crystal, case, functional, remark, result
hydroxylated (001) face of anatase-phase TiO₂ bearing 4.7 terminal OH groups per square nanometer, "Si atom (in Cl5Si2; bonded to 2 Cl and Si, and to O of the surface) of the adsorbed product of the step O-H* + Si2Cl6 → O-Si(SiCl3)Cl2* + HCl (SiCl3 = trichlorosilyl), adsorption density 0.78 nm⁻²", PBEsol ΔSCF on r²SCAN+rVV10 geometries, "its lab check passed, but had no case like this; the real surface's full reconstruction is left out; the product may have lower forms", BE(Si 2p3/2) relative to E_vac of the surface prior to adsorption (single-line experimental calibration) 107.59 eV
"(OH + H)/AlN(101̄0) (one Al-OH bond per top Al, one N-H bond per top N)", "Si atom (in Cl5Si2; bonded to 3 Cl and Si) of the adsorbed product of the step O-H* + Si2Cl6 → O-Si(SiCl3)Cl2* + HCl (SiCl3 = trichlorosilyl), adsorption density 1.08 nm⁻²", PBEsol ΔSCF on r²SCAN+rVV10 geometries, "its lab check passed, but had no case like this; the surface is metastable, as it has a lower form; the product may have lower forms", BE(Si 2p3/2) relative to E_vac of the surface prior to adsorption (single-line experimental calibration) 107.58 eV
bare Ru(0001), "Si atom (bonded to 3 O and C) of intact adsorbed (3-aminopropyl)triethoxysilane, coverage 0.63 per nm²", PBEsol ΔSCF on r²SCAN+rVV10 geometries, "its lab check passed, but had no case like this", "Si 2p3/2 BE (vs. E_F, one-point calibration to experiment) 102.45 eV"
(100)-oriented Si₀.₅Ge₀.₅ in the 2×1 dimer reconstruction with one chemisorbed H at every dimer atom, "surface Si atom (bonded to H, Si and Ge, and to Cl of the adsorbate; 0.1 Å below the adsorbate-free surface's top heavy atom) beside reacted InCl3 (inserted into a surface Ge-Si bond), adsorption density 0.82 nm⁻²", PBEsol ΔSCF on r²SCAN+rVV10 geometries, "its lab check passed, but had no case like this; one random arrangement of the alloy; other products may be lower", BE(Si 2p3/2) relative to E_vac of the surface prior to adsorption (single-line experimental calibration) 105.12 eV; Si 2p3/2 CLS relative to the substrate component 1.04 eV
bare W(110), "Si atom (in C8H21N2Si; bonded to 2 H and 2 N, and to 2 W of the surface) of reacted SiH2(NEt2)2 (split into C8H21N2Si (on W) and H (on W)), coverage 0.67 per nm²", r²SCAN ΔSCF on r²SCAN+rVV10 geometries, "its lab check passed, but had no case like this; other products may be lower", "Si 2p3/2 BE (vs. E_F, one-point calibration to experiment) 100.69 eV"
clean InP(110) slab, "Si atom (in Cl5Si2; bonded to 2 Cl and Si, and to P of the surface) of reacted Si2Cl6 (split into Cl5Si2 (on P) and Cl (on In)), adsorption density 0.68 nm⁻²", r²SCAN ΔSCF on r²SCAN+rVV10 geometries, "its lab check passed, but had no case like this; other products may be lower", BE(Si 2p3/2) relative to E_vac of the surface prior to adsorption (single-line experimental calibration) 107.07 eV
bare Ti(0001), "Si atom (in SiH3; bonded to 3 H, and to 3 Ti of the surface) of the adsorbed product of the step SiH4 → SiH3* + H*, coverage 0.84 per nm²", PBEsol ΔSCF on r²SCAN+rVV10 geometries, "its lab check passed, but had no case like this; the product may have lower forms", "Si 2p3/2 BE (vs. E_F, one-point calibration to experiment) 99.50 eV"
adsorbate-free Al(111), "Si atom (bonded to 2 H and 2 I, and to Al of the surface) of intact adsorbed SiH2I2, adsorption density 0.91 nm⁻²", r²SCAN ΔSCF on r²SCAN+rVV10 geometries, "its lab check passed, but had no case like this", "Si 2p3/2 BE (vs. E_F, one-point calibration to experiment) 99.97 eV"
bare Si(100) in the p(2×2) buckled-dimer reconstruction, "surface Si atom (bonded to 3 Si, and to N of the adsorbate; 0.2 Å below the adsorbate-free surface's top heavy atom) beside reacted SiH2(NEt2)2 (split into C4H12NSi (on Si) and C4H10N (on Si)), adsorption density 0.42 nm⁻²", PBEsol ΔSCF on r²SCAN+rVV10 geometries, "its lab check passed, but had no case like this; other products may be lower", BE(Si 2p3/2) relative to E_vac of the surface prior to adsorption (single-line experimental calibration) 104.63 eV; Si 2p3/2 CLS relative to the substrate component 0.29 eV
"hydroxylated wurtzite ZnO(10-10), with 3.0 terminal OH, 3.0 bridging OH and 3.0 H2O per nm²", "Si atom (in C4H13N2Si; bonded to H and 2 N, and to O of the surface) of the adsorbed product of the step O-H* + SiH(NMe2)3 → O-SiH(NMe2)2* + HNMe2, coverage 0.75 per nm²", r²SCAN ΔSCF on r²SCAN+rVV10 geometries, "its lab check passed, but had no case like this; the product may have lower forms", BE(Si 2p3/2) relative to E_vac of the surface prior to adsorption (single-line experimental calibration) 105.73 eV
hydroxylated bixbyite In₂O₃(111) surface with 3.4 bridging OH groups per nm², "Si atom (in Cl5Si2; bonded to 3 Cl and Si) of the adsorbed product of the step O-H* + Si2Cl6 → O-Si(SiCl3)Cl2* + HCl (SiCl3 = trichlorosilyl), adsorption density 0.56 nm⁻²", PBEsol ΔSCF on r²SCAN+rVV10 geometries, "its lab check passed, but had no case like this; the product may have lower forms", BE(Si 2p3/2) relative to E_vac of the surface prior to adsorption (single-line experimental calibration) 106.74 eV
"bare CoSi2(111), ending in a Si-Co-Si trilayer", "surface Si atom (bonded to 3 Co and 2 Si, and to Cl and W of the adsorbate; 0.1 Å above the adsorbate-free surface's top heavy atom) beside reacted WOCl4 (split into Cl2OW (on Co and Si), Cl (on Si) and Cl (on Co and Si)), coverage 0.91 per nm²", RPBE ΔSCF on r²SCAN+rVV10 geometries, "its lab check passed, but had no case like this; other products may be lower", "Si 2p3/2 BE (vs. E_F, one-point calibration to experiment) 99.67 eV; Si 2p3/2 CLS relative to the substrate component 0.17 eV"